With r2SCAN+rVV10 shifted to the HSE06 gap, we obtain for GaH2Br5 (P1, no. 1) a n (λ = 589 nm, E at 32° to c) of 1.80, an index of refraction at 589 nm along a principal axis tilted 25° from b of 1.83 and a principal refractive index at 589 nm (44° from a) of 1.96.